Computed values

r2SCAN+rVV10 run on H-free amorphous silicon oxycarbide with 9 at.% C (Si42C10O64 model), reaction Si-C + CH3OH → Si-OCH3 + H-C of one molecule with one Si-C bond, at one 2.05 Å bond picked for a low transition state, with the attacked Si bonded to 2 O and 2 C, and the leaving C to 4 Si at angles of 100°, 101° and 113° to the bond, in the product (remark: the glass is a bond-switching model) finished: distance between the attacked Si and the leaving C = 3.32 Å, distance of the molecule's oxygen atom from the attacked silicon atom = 1.66 Å, distance d(O–H) between the molecule's O and the H being transferred = 3.91 Å, separation between the departing carbon and the hydrogen being transferred = 1.10 Å
r2SCAN+rVV10 run on organosilicate glass (SiCOH) with CH2 as a quarter of its bridges (modelled as Si32C16O48H32), reaction Si-C + CH3OH → Si-OCH3 + H-C of one molecule with one Si-C bond, at one 1.84 Å bond picked for a low product, with the attacked Si bonded to 3 O and 1 C, and the leaving C to 2 H and 2 Si at angles of 106°, 111° and 117° to the bond, in the product (remark: the glass is a bond-switching model) finished: distance between the attacked Si and the leaving C = 3.90 Å, distance of the molecule's oxygen atom from the attacked silicon atom = 1.61 Å, distance d(O–H) between the molecule's O and the H being transferred = 2.37 Å, separation between the departing carbon and the hydrogen being transferred = 1.09 Å
r2SCAN+rVV10 run on hydrogenated amorphous silicon carbide (SiC:H) with 42% H (modelled as Si40C44H60), reaction Si-C + HBr → Si-Br + H-C of one molecule with one Si-C bond, at one 1.88 Å bond picked as typical, with the attacked Si bonded to 3 C and 1 Si, and the leaving C to 2 H and 2 Si at angles of 101°, 113° and 116° to the bond, with the molecule beside it, before it reacts (remark: the glass is a bond-switching model) finished: distance between the attacked Si and the leaving C = 1.88 Å, distance of the molecule's bromine atom from the attacked silicon atom = 4.32 Å, distance d(Br–H) between the molecule's Br and the H being transferred = 1.43 Å, separation between the departing carbon and the hydrogen being transferred = 2.65 Å